[r²SCAN] C3 Ti3 V1 (space group Cmcm), (001) facet, C3 Ti3 V1 termination above C3 Ti3 V1: workfunction = 4.00 eV
[r²SCAN] Ho2 In1 Pd2 (space group P4/mbm), (100) facet, half a layer of In termination above Pd: outward displacement of the outermost In atoms relative to the slab centre = -0.26 Å
[r2SCAN with HSE06 band edges] wolframite-type GaTaO4 (space group P2/c), vanadium dopant on a Ta site, optimal growth conditions for forming the defect (remark: further charges may be stable): formation energy at the VBM for charge state -2 = 7.62 eV, formation energy at the VBM for charge state -3 = 12.69 eV
[r2SCAN+U] BaFe2(P2O7)F2 (space group Pmmn), (100) surface, ending in half a plane of Fe over 2 O: specific surface energy = 0.85 J m⁻²
[HSE06] Ag2 Er1 Se4 Tb1 (space group Cmm2), Mg dopant on a Tb site (MgTb) (remark: 4f levels left out): (0/-) CTL above the VBM = 0.02 eV, (0/-) CTL below the CBM = 1.80 eV
[HSE06] clinopyroxene MgGeO3 (space group C2/c), (110) surface, ending in O over Mg, from the bulk band edges: CBM depth below vacuum = 3.59 eV
[r2SCAN with HSE06 band edges] F4 Pd1 (space group Fdd2), H interstitial defect (H(i)): number of unpaired electrons (q = +1) = 0.00, number of unpaired electrons (q = 0) = 1
[r²SCAN] Ag1 F1 S1 Sr1 (space group P4/nmm), (101) facet, Sr termination above AgF: offset of occupied surface levels above the VB edge = 0.36 eV, mean tensile surface stress (τ11 + τ22)/2 = -0.2 N/m
[r2SCAN with HSE06 band edges] ZnZrNb2O8 (space group P2), Zr vacancy, in the growth that favours it most (remark: further charges may be stable): formation energy at the VBM for charge state +2 = 4.29 eV, formation energy at the VBM for charge state +1 = 5.24 eV, formation energy at the VBM for charge state 0 = 6.19 eV, formation energy at the VBM for charge state -1 = 8.21 eV, formation energy at the VBM for charge state -2 = 10.16 eV, formation energy at the VBM for charge state -4 = 13.09 eV
[r²SCAN] ordered Hf0.5Zr0.5O2 (space group Pc), Sr dopant on a Hf site complexed with a Mg dopant on a Hf site (SrHf–MgHf), ordered alloy structure (remark: the host may rearrange around Mg_Hf–Sr_Hf(-2)): association energy (isolated defects minus complex) for (Mg(Hf)-Sr(Hf))^2- from Mg(Hf)^2- + Sr(Hf)^0 = 1.17 eV
[HSE06] Hg1 Rb1 Sb1 Se3 (space group P21/c), (001) facet, Sb termination above Se, from the bulk band edges: VBM depth below vacuum = 4.74 eV
[r2SCAN with HSE06 band edges] olivine-type MgAl2S4, Si dopant on an Al site (SiAl), 4c position, (x, y, z) = (0.41, 0.25, 0.91), growth chemical potentials minimizing the defect's E_form (remark: further charges may be stable): formation energy (EF = Eg/2) = 0.13 eV
[r²SCAN] 1:2 ordered perovskite Ba3MgTa2O9, (0001) facet, half a layer of Mg termination above Ba: outward displacement of the outermost Mg atoms relative to the slab centre = -0.56 Å
[r²SCAN] Eu3 Nb1 O6 (space group P21/c), (010) facet, O termination above O and EuO: mean tensile surface stress (τ11 + τ22)/2 = 0.7 N/m
[PBE0] cubic In2O3, Mg dopant on an In site complexed with a C dopant on an O site (MgIn–CO) (remark: C_O–Mg_In(+5) may not be converged; C_O(+6) may not be converged): association energy (isolated defects minus complex) for (C(O)-Mg(In))^5+ from C(O)^6+ + Mg(In)^- = 3.42 eV
[r²SCAN] B1 Pt3 (space group Imm2), (010) facet, half a layer of PtB termination above Pt: specific surface energy = 1.61 J m⁻²
[HSE06] Ba1 Ga2 S6 Si1 (space group P1), (010) facet, S termination above Ba, from the bulk band edges: CBM depth below vacuum = 2.38 eV
[r2SCAN with HSE06 band edges] Na2 Pt1 Se2 (space group Cmc21), Pt self-interstitial (Pt(i)) (remark: further charges may be stable): (2+/+) CTL above the VBM = 0.08 eV, (2+/+) CTL below the CBM = 1.75 eV, (+/0) CTL above the VBM = 0.58 eV, (+/0) CTL below the CBM = 1.25 eV
[r²SCAN] C15b LaMgNi4, (111) facet, Mg termination above 3 Ni: workfunction = 3.21 eV
[r²SCAN] La5Ti4O15 (space group P-3c1), (10-10) surface, ending in half a plane of O over La2TiO2: outward displacement of the outermost O atoms relative to the slab centre = 0.33 Å
[r2SCAN with HSE06 band edges] T-YTaO4 (space group I41/a), F on O's site, in the growth that favours it most: formation energy (EF = Eg/2) = -0.30 eV
[HSE06] 4H-SiC (space group P63mc), Cl on C's site next to interstitial H (remark: Cl_C–H_i(+4) may not be converged): spin magnetic moment in the +4 charge state = 0 μ_B
[HSE06] Br3 Hg1 Tl1 (space group P21/m): calculated monolayer bandgap Eg = 3.03 eV
[r²SCAN] Li2Y5In9 (space group P4/nmm), neutral Li vacancy, site 4f at 0.75 0.25 0.4, Li-rich: formation energy without structural relaxation = 0.92 eV
[r2SCAN+rVV10] ScI2 (space group P63mc): exfoliation energy = 14.8 meV/Å², energy of exfoliation = 69 meV per atom, monolayer DOS at EF = 0.62 per eV per atom, Φ_monolayer = 3.32 eV, net magnetic moment of the monolayer = 0.62 μB per formula unit
[r2SCAN+rVV10] Br3 Ca1 K1 (space group Pnma), (100) facet, 2 Br termination above K: offset of occupied surface levels above the VB edge = 0.50 eV, mean tensile surface stress (τ11 + τ22)/2 = 0.1 N/m
[HSE06] wurtzite BeO, O vacancy defect complexed with a B dopant on a Be site (VO–BBe) (remark: B_Be–v_O(-3) can rearrange into a lower defect; B_Be–v_O(-5) can rearrange into a lower defect; B_Be–v_O(-5) is lower with its parts further apart; some electrons of B_Be–v_O(-5) may be the host's own; B_Be–v_O(-5) may not be converged; B_Be–v_O can rearrange into a lower defect): (3-/5-) CTL above the VBM = 9.26 eV, (3-/5-) CTL below the CBM = 0.31 eV
[r²SCAN] Cu1 Mg1 Pd2 (space group Fm-3m), (111) facet, Pd termination above Cu: workfunction = 4.70 eV
[r2SCAN+U] Co1 O6 Sr3 Zn1 (space group C2/c), (110) facet, O termination above SrZn, O, Sr and O and, on the other side, Sr termination above O: avg. surface energy γs = 1.20 J m⁻², offset of occupied surface levels above the VB edge = 0.22 eV, offset of the empty surface band minimum below the bulk CBM = 0.20 eV, isotropic part of the mean tensile surface stress = 1.0 N/m
[HSE06] fluorite-type BaF2, (110) facet, BaF2 termination above BaF2, from the bulk band edges: VBM depth below vacuum = 8.11 eV
[HSE06] Cu2MgSiSe4 (space group Pmn21), P on Si's site: (+/0) CTL above the VBM = 1.16 eV, (+/0) CTL below the CBM = 1.02 eV, (0/-) CTL above the VBM = 1.49 eV, (0/-) CTL below the CBM = 0.69 eV
[r2SCAN with HSE06 band edges] SiB3 (space group Imma), N on Si's site, site 8i at 0.23 0.25 0.56 (remark: further charges may be stable): PL band width W(300 K) for hole capture by the -1 state = 0.28 eV